Calculations on indium-site platinum (PtIn) in cubic indium monophosphide in F-43m (chemical potentials referenced to the elemental phases) with HSE (remark: a hybrid suits this metal reservoir poorly; not checked against measurements) yield a formation energy with Fermi level in mid gap of 1.78 eV, a most stable charge with Fermi level in mid gap of 0.00 e, a formation energy with Fermi level at valence band top (charge +1) of 1.41 eV, a formation energy with Fermi level at valence band top (charge 0) of 1.78 eV, a formation energy with Fermi level at valence band top (charge -1) of 2.58 eV and a formation energy with Fermi level at valence band top (charge -2) of 3.90 eV.

With scalar-relativistic r2SCAN, we obtain for the Na–Mg pair (neutral atoms, isolated) (lowest-energy state found, classical scattering from the repulsive branch, as a function of c.m. collision energy) (remark: not checked against measurements) a momentum-transfer cross section (at 100 eV) of 2.31 Å², a momentum-transfer cross section (at 300 eV) of 1.26 Å², a momentum-transfer cross section (at 1000 eV) of 0.498 Å² and a momentum-transfer cross section (at 3000 eV) of 0.199 Å².

Calculations on MoCl5 adsorbed on a full inhibitor layer of butylphosphonic acid (bound by BuPO3H2 + OH* → PC4H10O3* + H2O; 3.4 per nm²), less one molecule per cell, on amorphous TiO2 with 4.1 OH per 100 Å² of surface (1.46 nm² surface unit cell) with optB88-vdW//r2SCAN+rVV10 (remark: not checked against measurements; one patch of a glass that a learned potential made; the reference layer relaxed to a lower form) yield a molecular adsorption energy (negative if bound) of -1.29 eV.

With scalar-relativistic ωB97M-V, we obtain for the F–Cr pair (neutral atoms, isolated) (lowest electronic state found, unrestricted calculation) (remark: unlike r2SCAN's) a net number of unpaired spins (1.1 Å apart) of 1.